Task: estimate the DD-r2SCANH with spin-orbit coupling result for Sc1 Se3 Y1 (space group Cmcm).
Answer: calculated bandgap energy 0.97 eV